First-principles data

DFT (r2SCAN) gives the (10-12) surface of lanthanum magnesium zinc phosphide LaMg2ZnP3 [P6_3/mmc] (top layer a half-occupied layer of P, then Mg) a specific surface energy of 0.90 J m⁻². DFT (r2SCAN) predicts that the (10-11) surface of calcium lanthanum carbide CaLa2C [P-3m1] (top layer a half-occupied layer of Ca, then La) has a specific surface energy of 0.66 J m⁻². r2SCAN+U predicts that the double perovskite CrCa2SbO6 (1 0 -1) surface (top layer 2 O, then O) has a specific surface energy of 1.59 J m⁻². r2SCAN+rVV10 gives the PBr7 (1 1 0) surface [Pnma] (top layer Br, then a half-occupied layer of Br, Br, P, a half-occupied layer of Br, 2 Br and Br) a specific surface energy of 0.16 J m⁻². r2SCAN+rVV10 gives the (4 1 0) surface of strontium zinc antimonide SrZnSb2 [Pnma] (top layer ZnSb, then Sr) a specific surface energy of 0.54 J m⁻². DFT (r2SCAN) gives the (100) surface of Mg2OSe [Pmmn] (ending in Mg2OSe over Mg2OSe) a specific surface energy of 1.03 J m⁻². r2SCAN+rVV10 gives the ordered W0.5Mo0.5S2 (0001) surface [P-3m1] (top layer S, then W, S, S and Mo) a specific surface energy of 0.20 J m⁻². DFT (r2SCAN) gives the (1 0 -1) surface of silver chromium oxide Ag2Cr2O7 [P-1] (top layer O, then O and CrO) a specific surface energy of 0.25 J m⁻². DFT (r2SCAN) predicts that the (0 1 0) surface of indium niobium oxide InNbO4 [C2/m] (top layer InNbO4, then InNbO4) has a specific surface energy of 0.89 J m⁻². r2SCAN+U gives the (0 1 0) surface of aluminum molybdenum oxide AlMoO4 [Cmmm] (top layer O, then AlMoO2) a specific surface energy of 0.77 J m⁻². DFT (r2SCAN) predicts that the (1 0 0) surface of Ce-Au-Cd compound CeAu4Cd2 [I4/mmm] (top layer a half-occupied layer of CeCd2, then 2 Au) has a specific surface energy of 1.17 J m⁻². DFT (r2SCAN) predicts that the (1 0 0) surface of Sr-Au-Al compound SrAu2Al [Pnma] (top layer Au, then SrAu) has a specific surface energy of 1.00 J m⁻². DFT (r2SCAN) predicts that the (1 0 0) surface of Ti-Co-Al compound Ti6Co7Al16 [Fm-3m] (top layer a half-occupied layer of Co, then Ti) has a specific surface energy of 2.19 J m⁻². DFT (r2SCAN) gives the chalcopyrite ZnSiAs2 (1 0 1) surface (top layer a half-occupied layer of As, then Zn) a specific surface energy of 0.85 J m⁻². DFT (r2SCAN) gives the NiAs-type TiSe (10-11) surface (top layer a half-occupied layer of Ti, then Se) a specific surface energy of 0.86 J m⁻². DFT (r2SCAN) predicts that the UPb2TeO8 (1 0 0) surface [P2_1/c] (top layer a half-occupied layer of Pb, then 2 O) has a specific surface energy of 0.36 J m⁻².